Calculated properties

Crystal & Symmetry & Case & Method & Remark & Result \\
\hline
glassy InGaZnO$_4$ & - & Zn atom (bonded to 4 O; 3.82 Å from the defect) at an O vacancy (charge +2; the missing O was bonded to 1 In, 1 Ga and 1 Zn; nearest metals Zn at 2.0 Å, Ga at 2.3 Å, In at 2.5 Å, Ga at 3.1 Å and Ga at 3.3 Å) & DFT-r2SCAN & such values missed their lab check; a learned potential made the glass & QCC C_Q for Zn-67 -10.3 MHz; quadrupolar asymmetry 0.76 \\
reaction Mo((CH3)3CN)2* → Mo(CH3C(CH2)(CH3)N)((CH3)3CN)* + H* on Mo(111) & - & - & rev-vdW-DF2 & - & C-H bond length in the transition state (breaking bond) 1.61 Å; ν$_{imag}$ of the transition state (magnitude, slab frozen) 1140 cm⁻¹; Q$_{ads}$^TS (Bader, net) -1.63 e; ZPE correction to E$_a$,fwd -0.20 eV \\
Gd-substituted wurtzite Al$_{0.75}$Sc$_{0.25}$N (2.08% cation-site substitution) & - & zero external stress, single Al$_{35}$Sc$_{12}$GdN$_{48}$ SQS cell, concerted ferroelectric switching via layered hexagonal geometry & DFT-r2SCAN & the same calculation in r2SCAN+rVV10 missed its lab check; real films switch at far lower fields & homogeneous-switching coercive field from the path's steepest slope, forward 19.1 MV/cm; intrinsic coercive field for backward switching, from the steepest slope of the energy path 18.2 MV/cm \\
bare CoSi2(111), ending in a Si-Co-Si trilayer & - & surface Si atom (bonded to 3 Co and 3 Si, and to Br of the adsorbate; level with the adsorbate-free surface's top heavy atom) beside reacted HBr (split into Br (on Co and Si) and H (on Co)), coverage 0.91 per nm² & r²SCAN on r²SCAN+rVV10 geometries & other products may be lower & Bader effective charge of silicon in the ground state 0.85 e; net Bader charge of the core-ionized silicon atom, core-hole charge included -0.13 e \\
Ru(0001), with a quarter layer of O in hcp hollows (2×2) & - & O atom (bonded to C and Hf; one of 2 alike) of intact adsorbed Hf(OMe)4, coverage 0.99 per nm² & PBEsol ΔSCF on r²SCAN+rVV10 geometries & not checked against measurements & core-level O 1s binding-energy shift (relative to O bonded to C and Hf in gaseous Hf(OMe)4, after adding the adsorbate-free surface's work function) -0.54 eV \\
the gas-phase dissociative electron attachment e⁻ + OsOCl3 → OsCl3 + O⁻ & - & - & ωB97M-V//ωB97X-D3(BJ) & not checked against measurements & E$_{th}$ (thermochemical, 0 K) 3.45 eV \\
[Au(NH$_3$)$_2$(H$_2$O)$_2$]3+ = [Au(NH$_3$)$_2$(OH)(H$_2$O)]2+ + H+ (aqueous) & - & - & ωB97M-V/SMD//B3LYP-D4 with 12 explicit outer waters & this method missed its lab check; the method's mean absolute error on like measurements is 1.6 log units; a structure keeps a stray imaginary mode & ionisation constant pKa at 25 °C -1.3; standard Gibbs energy of reaction (Δ$_r$G°) at 25 °C -7.6 kJ mol⁻¹ \\
the transition state in the aqueous oxidation of the Si-Si bond of Si(SiH3)3-SiH3 (a cluster model of silicon) by peracetic acid & - & 3 further explicit waters, etchant at 1 mol/L, one-step oxidation; at this point: 2 Si-O bonds form, Si-Si breaks, O-O breaks and 3 H transfers & B3LYP-D4/C-PCM & - & Si(central)–Si(leaving) bond length 2.442 Å; imaginary-mode frequency ν$_i$ (magnitude) 485 cm⁻¹; bond-forming Si–O distance 2.625 Å; entering group–reaction centre–leaving group angle 43 degrees \\
gaseous Pb(OH) & - & name: hydroxolead & ωB97X-D3(BJ) & - & distance between Pb and O 2.086 Å \\
a free-standing (010) film of 6 cation layers cut from brookite (Pbca) TiO2 & - & indexed on a 9.2 × 5.4 × 5.1 Å cell, bare & r²SCAN+rVV10 & not checked against measurements & avg. cation Bader charge, cation layer no. 1 from surface, avg. of both faces 2.26 e; avg. cation Bader charge, cation layer no. 2 from surface, avg. of both faces 2.33 e; avg. cation Bader charge, cation layer no. 3 from surface, avg. of both faces 2.34 e \\
AlN & P63mc & Al vacancy at the threading screw (c-type) dislocation, Burgers vector [0001], line along [0001], lowest core structure found, one defect per 10.0 Å of line & HSE06 on r²SCAN geometries & not checked against measurements & ground-state charge of the core-segregated defect with E$_F$ at the middle of the band gap 1 e; equilibrium charge state q in the bulk for E$_F$ = E$_{VBM}$ + E$_g$/2 -2 e; ε(+1/-1) − E$_{VBM}$,bulk at the core 2.98 eV; +1/0 charge-state transition energy in the bulk crystal, away from the dislocation, referenced to the bulk valence band edge 1.02 eV; 0/-1 charge-state transition energy in the bulk crystal, away from the dislocation, referenced to the bulk valence band edge 2.05 eV; -1/-2 charge-state transition energy in the bulk crystal, away from the dislocation, referenced to the bulk valence band edge 2.35 eV \\
Rh2Si & Pnma & Rh vacancy & r²SCAN + transition-state theory with r²SCAN vibrations & this method missed its lab check on diffusion in compounds & log10 of the defect diffusion coefficient along the b axis in cm²/s at 300 °C -10.3 \\
In-Ga-O in the amorphous phase (In:Ga at. ratio 3:1) & - & In atom (neighbours O at 2.15, 2.16, 2.18, 2.22, 2.22 and 2.27 Å; nearest metal In at 3.25 Å; 2.56 Å from the defect) at interstitial H (charge +1; as a hydroxyl; nearest metals In at 2.5 Å, In at 2.6 Å, In at 2.8 Å, In at 2.9 Å and In at 2.9 Å) & LAK on r²SCAN geometries & such values missed their lab check, which had only other elements; a learned potential made the glass & ¹¹⁵In nuclear quadrupole coupling constant (C_Q) 150 MHz; quadrupolar asymmetry 0.38 \\
4-atom bismuth cluster on the (110) surface of tantalum & - & non-reacted adsorption configuration & r²SCAN+rVV10 & this method missed its lab check & energy of the heaped or upright form less the flat-lying form 5.23 eV \\
clean Si(001)-2×1 & - & reaction SiH4(g) → SiH3* + H* (dissociative adsorption; SiH3 goes to the Ge atom and H to the Si atom) at the two atoms of one dimer (bare Si and bare Ge), 2.36 nm² cell & transition-state theory on r²SCAN+rVV10 & this method missed its lab check on barriers & common logarithm of the barrier-crossing frequency per free site, in s⁻¹, from the gas at 1 Torr and 400 °C 3.3; common logarithm of the barrier-crossing frequency per free site, in s⁻¹, from the gas at 1 Torr and 600 °C 3.3; common logarithm of the barrier-crossing frequency per free site, in s⁻¹, from the gas at 1 Torr and 800 °C 3.3; common logarithm of the barrier-crossing frequency per free site, in s⁻¹, from the gas at 1 Torr and 1000 °C 3.4; log10[k(400 °C)/s⁻¹], starting from the adsorbed state 9.8; log10[k(600 °C)/s⁻¹], starting from the adsorbed state 10.4 \\
clean m-HfO$_2$($\bar{1}$11) & - & Cl atom (bonded to Ti, and to Hf of the surface; one of 3 alike) of intact adsorbed TiCl4, adsorbed at a surface density of 0.76 × 10¹⁴ per cm² & HSE06 ΔSCF on r²SCAN+rVV10 geometries & its lab check passed, but had no case like this & E$_B$(Cl 2p3/2) (adsorbate-free surface E$_{vac}$ = 0, calibrated to one experimental line) 204.31 eV \\
clean Cu(100) single-crystal surface & - & ordered monolayer of the amine C8H19N (R-NH2 → RNH2*, R = octyl), packing density 4.51 molecules/nm², 2 per supercell & BEEF-vdW on rev-vdW-DF2 geometries & not checked against measurements & substrate work function before coating 4.73 eV \\
(10$\bar{1}$0) 180° domain wall in wurtzite Al$_{0.583}$In$_{0.417}$N & - & zigzag inversion domain boundary (IDB*), single random configuration of 216 sites & r²SCAN+rVV10 & - & cell length a (monodomain) 3.276 Å; c-axis length of the single-domain crystal 5.289 Å \\
elementary step SiI$_3$* → SiI$_2$* + I* over the silicon-terminated (021) facet of C49-phase TiSi$_2$ (axis convention a < c < b) & - & - & harmonic transition-state theory on r²SCAN+rVV10//rev-vdW-DF2 & the same calculation in rev-vdW-DF2 missed its lab check on barriers; an adsorbate has partly split; the surface itself rearranges; DFT didn't follow the whole path; the saddle is mainly another motion than the bond's breaking & log10 of the reverse rate constant in s⁻¹ at 300 °C, per site at unit coverages 4.2 \\
OH adsorbed on the clean La$_2$O$_3$(0001) surface of the hexagonal phase & - & coverage 0.83 × 10¹⁴ cm⁻², molecular state & ωB97M-V//r²SCAN+rVV10 & not checked against measurements & adsorption energy E$_{ads}$ (negative = exothermic) -1.25 eV \\
amorphous Si3N4 with 4.3 NH2 and 4.3 NH per nm², carrying the product of Ru(dmbd)(CO)3 → Ru(dmbd)(CO)2* + CO & - & reaction Ru(dmbd)(CO)2* + H2 → Ru(dmbd)(CO)2(H2) (which leaves the surface), 10 Pa gas pressure, 1.16 nm² cell & transition-state theory on r²SCAN+rVV10 & not checked against measurements; its edge-sharing tetrahedra may be unusually reactive; one patch of a glass that a learned potential made; the slab has a lower form & log10 of the site-normalized net reaction rate in s⁻¹ at 150 °C, with competing channels neglected -7.3; log10 of the site-normalized net reaction rate in s⁻¹ at 250 °C, with competing channels neglected -4.9; log10 of the site-normalized net reaction rate in s⁻¹ at 350 °C, with competing channels neglected -3.3; log10 of the site-normalized net reaction rate in s⁻¹ at 450 °C, with competing channels neglected -2.1 \\
a 4-atom Ir cluster on monolayer MoS2 & - & lowest form found, unreacted with the surface & rev-vdW-DF2 & the same calculation in r2SCAN+rVV10 missed its lab check; rests on an intact structure that is metastable against reacting with the surface & energy to remove one atom from the cluster as an isolated adatom 2.12 eV; dissociation energy into adsorbed 2-atom and 2-atom clusters 2.55 eV \\
Lu-substituted wurtzite Al$_{0.83}$Sc$_{0.17}$N (12.5% cation-site substitution) & - & fully relaxed Al$_{34}$Sc$_8$Lu$_6$N$_{48}$ supercell, one special quasi-random structure & r²SCAN+rVV10 & - & Bader charge of Al (average) 2.49 e; Bader charge of Lu (average) 1.92 e; Bader charge of Sc (average) 1.89 e; Bader charge of N (average) -2.32 e \\
H-covered Ge(001)-2×1, with its top layer of Si & - & band of the bend of H bonded to two Si (mixed with the bend of SiH bonded to two Ge; the higher in wavenumber of 2 such; one mode per cell) at the reacting site after the step H* + H* → H2(g) (with both atoms from the first of two neighbouring top atoms that aren't dimerised (SiH-H and SiH-H); each site atom also has an outer H), 2.6 nm² cell & r²SCAN+rVV10 & not checked against measurements; this method's intensities are noisy on Si and Ge, and weak ones by twofold or more; the product may have lower forms & IR intensity per cell from the dynamic dipole normal to the surface 1.6 km/mol \\
CH$_3$NHCCH* → CH$_3$NCCH* + H* on Al/Co-terminated CoAl(110) & - & - & harmonic transition-state theory on r²SCAN+rVV10//rev-vdW-DF2 & the same calculation in rev-vdW-DF2 missed its lab check on barriers; the slab's lower magnetic state isn't used & log10(k$_f$/s⁻¹) at 200 °C 5.6; log10(k$_f$/s⁻¹) at 300 °C 6.8; log10(k$_f$/s⁻¹) at 400 °C 7.7; log10 of the reverse rate constant in s⁻¹ at 300 °C, per site at unit coverages 5.0; log10 of the probability of reaction per surface impingement from the gas at 300 °C 0.0 \\
gas-phase reaction Hf(MeCp)2(CH3)2 + HOSiH2OSiH2OH → Hf(OSiH2OSiH2OH)(MeCp)2(CH3) + CH4 & - & second reactant: a molecular model of a pair of neighbouring silanols; surface modeled: silica & transition-state theory with Eckart tunneling on r²SCAN-D4//ωB97X-D3(BJ) & not checked against measurements; a proton relay through the neighboring OH wasn't searched, and can be far lower; overstated, as the saddle lies below the reactants & log₁₀ of the second-order rate constant (cm³ molecule⁻¹ s⁻¹) in the infinite-pressure limit at 100 °C -16.9; log₁₀ of the second-order rate constant (cm³ molecule⁻¹ s⁻¹) in the infinite-pressure limit at 200 °C -17.1; log₁₀ of the second-order rate constant (cm³ molecule⁻¹ s⁻¹) in the infinite-pressure limit at 300 °C -17.3; log₁₀ of the second-order rate constant (cm³ molecule⁻¹ s⁻¹) in the infinite-pressure limit at 400 °C -17.3 \\
t-BaTiO$_3$(001) (space group P4mm) between TiN(001) electrodes in short circuit & - & 17 cation planes thick, ending in BaO, rock-salt TiN strained to fit the film, abrupt single-domain model & r²SCAN+rVV10 & this method missed its lab check; the electrode is strained by up to 6.1%; carriers spilled into the film in r2SCAN+rVV10, so barriers and fields reflect a pinned band edge, not the interface; includes any change in the interface's bonding & electron barrier change ΔΦ$_n$ upon polarization switching (away from the electrode minus toward it) -0.47 eV; electron barrier change ΔΦ$_n$ upon switching, scaled to the thick-film limit (polarization away from the electrode minus toward it) -0.43 eV; effective charge-screening length l$_{eff}$ -0.055 Å \\
the gas-phase dissociative ionization e⁻ + Fe(iPr-amd) → Fe + iPr-amd⁺ (rearranged) + 2 e⁻ & - & iPr-amd: N,N'-diisopropylacetamidinato & PBE0-D3(BJ)//ωB97X-D3(BJ) & not checked against measurements; a ground state's spin is unsure & E$_{th}$ (thermochemical, 0 K) 8.51 eV \\
Si(110), with one H on each top Si atom, after replacing 4.8 H per nm² by Cl & - & removal of one surface atom as SiCl2(g), 1.25 nm² cell & HSE06//r²SCAN+rVV10 & not checked against measurements; an upper bound & removal energy at the easiest site found, with any ligands taken from the surface 4.84 eV \\
isolated neutral P–Ag atom pair & - & lowest-energy electronic solution found & scalar-relativistic r²SCAN & - & highest occupied one-electron energy level at an internuclear separation of 0.6 Å -6.48 eV; highest occupied one-electron energy level at an internuclear separation of 0.7 Å -7.07 eV; highest occupied one-electron energy level at an internuclear separation of 0.8 Å -5.83 eV; highest occupied one-electron energy level at an internuclear separation of 0.9 Å -5.46 eV; highest occupied one-electron energy level at an internuclear separation of 1 Å -5.06 eV; highest occupied one-electron energy level at an internuclear separation of 1.1 Å -5.24 eV \\
wurtzite ZnO & P6$_3$mc, No. 186 & $\mathrm{Al_{Zn}}$–$\mathrm{N_{O}}$ pair, charge 0, atom: N with 1 Al at 1.81 Å and 3 Zn at 1.94 to 1.95 Å, part of the defect & HSE06 ΔSCF on r²SCAN geometries & such values missed their lab check & N 1s BE shift referenced to the nitrogen-on-oxygen defect with charge -1 0.79 eV \\
theta-Al$_2$O$_3$ & - & $\mathrm{V_{Al}}$, charge 0, spin 3/2, on the Al site with 4 O at a mean 1.77 Å, about C2 symmetry, nucleus: Al with 4 O at 1.75 to 1.79 Å, 3.4 Å from the atom with the most spin, mean of 2 alike & DD-PBE0 on HSE06 geometries & the ground state is unsure & e²qQ/h of ²⁷Al -7.68 MHz; site spin magnetisation (Voronoi-cell integration) -0.004 electrons \\